LDA gives PbHgS₂ (No. 156) a heat of formation of -0.3 eV per atom. When ZrO2 (baddeleyite, P21/c) is measured, the formation enthalpy is -1100.6 kJ/mol, or -3.8023 eV/atom. PBEsol gives tetragonal zirconium(IV) oxide (remark: doubtful: two programs disagree under PBEsol) a heat of formation of -3.5 eV per atom. r2SCAN predicts that BaAuGe (No. 187) has a heat of formation of -0.7 eV per atom. r2SCAN+rVV10 gives Ca₄Co₂NiPtN₄ (No. 69) (remark: doubtful: it includes the strain energy of another functional's geometry) a heat of formation of -0.8 eV per atom. PET-OMat-S (machine-learned potential) gives TaPdGe₂ (No. 129) a heat of formation of -0.3 eV per atom. BEEF-vdW predicts that Ti₂Nb₄Ni₅Ru (No. 107) has a heat of formation of -0.2 eV per atom. MACE-MPA-0 (machine-learned potential) gives Hf₂Si₃C₅ (No. 119) a heat of formation of -0.1 eV per atom. PBEsol predicts that TaTi₂AlB (No. 123) has a heat of formation of -0.3 eV per atom. vdW-DF3-opt1 predicts that SrCaAgBi (No. 216) has a heat of formation of -0.7 eV per atom. r2SCAN gives LaAg₅ (No. 191) a heat of formation of -0.2 eV per atom. LDA gives In₂Ge₂Ga₂TeSe₅ (No. 38) (remark: doubtful: it includes the strain energy of another functional's geometry) a heat of formation of -0.3 eV per atom. MS-B86bl predicts that ZrRhPtAu (No. 47) has a heat of formation of -0.9 eV per atom. SG4 predicts that NbMo₂C₂ (No. 166) has a heat of formation of -0.3 eV per atom. HSE06 gives CdPbSe₂ (No. 123) a heat of formation of -0.6 eV per atom. LDA gives RuIr₂Zn₆Pd₃ (No. 65) (remark: doubtful: it includes the strain energy of another functional's geometry) a heat of formation of -0.3 eV per atom. r2SCAN gives barium zinc oxide (No. 63) a heat of formation of -2.3 eV per atom. PBEsol gives BaPdO3 (P63mc) a heat of formation of -1.6 eV per atom. PBEsol gives CaLa₂SnO₆ (No. 146) a heat of formation of -2.9 eV per atom. rev-vdW-DF2 gives CsGeSe₃ (No. 2) (remark: doubtful: it includes the strain energy of another functional's geometry) a heat of formation of -0.6 eV per atom. r2SCAN-L gives Al₄PAs₂Sb (No. 115) a heat of formation of -0.5 eV per atom. PBEsol gives K₂HfCl₄Br₂ (No. 87) a heat of formation of -1.9 eV per atom. PBEsol gives Rh₄As₄Te₃S (No. 8) a heat of formation of -0.5 eV per atom. TM gives BaSrAuAs (No. 216) a heat of formation of -0.9 eV per atom. PET-OMat-S (machine-learned potential) gives TiTaW₂ (No. 216) a heat of formation of 0.0 eV per atom. mBEEF predicts that HfZrAg (No. 129) has a heat of formation of -0.1 eV per atom. MACE-MPA-0 (machine-learned potential) predicts that Ta4NbVN6 (P-6) has a heat of formation of -1.0 eV per atom. mBEEF predicts that Sc3Pt2 (P-3m1) has a heat of formation of -1.2 eV per atom. r2SCAN gives ZnBeSi₂As₄ (No. 82) a heat of formation of -0.3 eV per atom. HSE06 gives Cu₃Ga₂ (No. 12) (remark: doubtful: it includes the strain energy of another functional's geometry) a heat of formation of -0.1 eV per atom. SCAN+rVV10 gives CsKOsO₄ (No. 82) a heat of formation of -1.5 eV per atom. SCAN+rVV10 gives Pt₃STe₃Se₂ (No. 146) a heat of formation of -0.5 eV per atom. PBEsol gives YSc2Al3N6 (P-3m1) a heat of formation of -1.5 eV per atom.